Simulation summary

compound; space group; method; E_form [eV atom⁻¹]
Al2Ge; #194; RPA@r2SCAN; 0.13